DFT results

According to PBEsol on r²SCAN geometries, one impact of a neutral 25 eV Ar atom on Br-Si(100)(2×1) with one Si-Br bond on each dimer atom (incident along the normal, on a line that passes 0.93 Å from Br 2.1 Å above the top and 0.70 Å from Si at the top, slab at 0 K, at the moment of the greatest force on the projectile) (remark: not checked against measurements; one trajectory, not a mean) has a potential energy with respect to the substrate at rest and the projectile at infinite separation of 12.30 eV.
According to r²SCAN, one impact of a neutral 8 eV He atom on bare W(100) (incident along the normal, on a line that passes 1.86 Å from W at the top and 1.91 Å from W at the top, slab at 0 K, at the moment of the greatest force on the projectile) (remark: not checked against measurements; one trajectory, not a mean) has a potential energy with respect to the substrate at rest and the projectile at infinite separation of 6.58 eV.
According to PBEsol on r²SCAN geometries, one impact of a neutral 14.3 eV Xe atom on adsorbate-free Pt(111) (configuration of maximum force on the projectile, approach at 45° from perpendicular, extrapolated incoming path passing two first-layer Pt atoms at 1.31 and 1.61 Å, target temperature 0 K) (remark: not checked against measurements; one trajectory, not a mean) has a potential energy with respect to the substrate at rest and the projectile at infinite separation of 4.79 eV.